{"formula": "magnesium lead silicide Mg8PbSi3", "sg": "Pm-3m, cubic", "xc": "GGA-PBEsol", "Hill shear modulus [GPa]": 37.79, "polycrystalline Young's modulus (Hill) [GPa]": 91.24, "largest normal-mode wavenumber at the simulation cell's Brillouin-zone center [cm^-1]": 325.7, "mixing enthalpy with respect to Fm-3m Mg2Pb and Fm-3m Mg2Si [meV per atom]": 18.58, "ν_VRH": 0.207, "isotropic aggregate VP [km s⁻¹]": 5.830}
{"formula": "In3P2As", "sg": "I-4m2, tetragonal", "xc": "GGA-PBEsol", "remark": "doubtful: the gap is so narrow that the bands may be inverted", "electron band mass [m0]": 0.02}
{"formula": "Ca2ZnN2", "sg": "I4/mmm", "case": "+0.8% biaxial strain in the (001) plane", "xc": "GGA-PBEsol", "remark": "without LO-TO splitting", "highest-frequency Γ mode without LO–TO splitting [cm^-1]": 683}
{"formula": "Li3As", "sg": "P63/mmc", "case": "on the lattice of Li3P", "xc": "GGA-PBEsol", "mh* (harmonic average over directions) [m0]": 0.534}
{"formula": "intermetallic Sc2Al5Rh", "sg": "I4/mmm, tetragonal", "xc": "GGA-PBEsol", "average volume per atom [Å^3/atom]": 16.3}
{"formula": "GeC", "sg": "R-3m", "xc": "HSE06@PBE", "calculated minimum direct band gap [eV]": 2.647}
{"formula": "niobium carbide NbC", "sg": "P63/mmc, hexagonal", "xc": "GGA-PBEsol", "density of states N(E) averaged over approximately EF ± 0.2 eV [states/eV per atom]": 0.482, "Hill shear modulus [GPa]": 144.8, "polycrystalline Young's modulus (Hill) [GPa]": 376.7, "single-crystal elastic constant C11 [GPa]": 562.5, "single-crystal elastic constant C12 [GPa]": 175.9, "single-crystal elastic constant C13 [GPa]": 200.8, "expt.": "NbC (Fm-3m): shear modulus = 182 GPa, Young's modulus = 580 GPa"}
{"formula": "2H-AlN", "case": "under an applied pressure of 6 GPa", "xc": "PBE+D3(BJ)", "calculated minimum direct band gap [eV]": 4.418, "expt.": "AlN (wurtzite, P63mc) at ambient pressure: band gap = 6.0 eV (300 K)"}
{"formula": "CaRu2P2", "sg": "I4/mmm", "case": "on the lattice of LaRu2P2", "xc": "GGA-PBEsol", "phonon-limited basal-plane resistivity at 300 K [micro-ohm cm]": 58.35, "e-ph resistivity at 300 K (I ∥ c) [micro-ohm cm]": 45.07, "e-ph coupling constant": 0.902, "average distance an electron travels between collisions at 300 K [nm]": 3.911}
{"formula": "Sc3YN", "sg": "Pm-3m", "xc": "r²SCAN", "calculated bandgap [eV]": 0.00}
{"formula": "δ-Pd2Al3", "xc": "GGA-PBEsol", "out-of-plane (c-axis) ρλ product [10⁻¹⁶ Ω m²]": 17.90}
{"formula": "hexagonal Li3P", "case": "(11-20) plane strained biaxially by +0.5%", "xc": "r²SCAN", "electron band mass [m0]": 0.31}